Simulation summary

We ran r²SCAN on CsEuS2 (R-3m, rhombohedral) and found that its mean atomic volume is 31.0 Å³ per atom. We ran PET-OMat-S (machine-learned potential) on Hf3Co2Cu (P4/mmm, tetragonal) and found that its mean atomic volume is 16.1 Å³ per atom. We ran HSE06 on Ca4Zn2N2BiSb (Pm, monoclinic) and found that its mean atomic volume is 22.4 Å³ per atom. We ran r²SCAN on Mg4SnTe2Se3 (Cm) and found that its mean atomic volume is 30.4 Å³ per atom. We ran PBEsol on TiRhPtCu (P-1, triclinic) and found that its mean atomic volume is 13.6 Å³ per atom. We ran LDA on In2Sb2TeS5 (Cm, monoclinic) and found that its mean atomic volume is 24.1 Å³ per atom. We ran r²SCAN on Ag2SbTe2Se (Cmc21, orthorhombic) and found that its mean atomic volume is 30.8 Å³ per atom. When RbScGeBr6 (P312, trigonal) is calculated with PBEsol, the mean atomic volume is 35.7 Å³ per atom. When SnGeBi2Se5 (Cm, monoclinic) is calculated with PET-OMAD-S (machine-learned potential), the mean atomic volume is 27.5 Å³ per atom. We ran r2SCAN+SOC on MgScGa (P63/mmc, hexagonal) and found that its mean atomic volume is 19.2 Å³ per atom. When Cd3Mg2ZnSe5Te (Cm, monoclinic) is calculated with r²SCAN, the mean atomic volume is 28.0 Å³ per atom. When Co3CuAl4 (P2/m) is calculated with r2SCAN+rVV10, the mean atomic volume is 11.8 Å³ per atom.